Calculated properties

single Ga impurity in hydrogenated a-SiC with 42% H, defect charge 0, energetically preferred site of each cell, arithmetic mean over cells by DFT (r2SCAN) (remark: not checked against measurements; the glass is a bond-switching model) → E_sol (ref. bulk Ga) 1.80 eV, solution energy referenced to the isolated Ga atom -1.04 eV